DFT results

Formula & System & Functional & Remark & Core-level Al 2p3/2 binding-energy shift (relative to the substrate's own line) [eV] \\
\hline
clean α-Al$_{2}$O$_{3}$(0001) surface & surface Al atom (bonded to 3 O, and to F of the adsorbate; 0.3 Å above the adsorbate-free surface's top heavy atom) beside reacted WF6 (split into F4W (on Al and O) and 2 × F (on Al)), coverage 0.73 per nm² & PBEsol ΔSCF on r2SCAN+rVV10 geometries & its lab check passed, but had no case like this; other products may be lower & 0.58 \\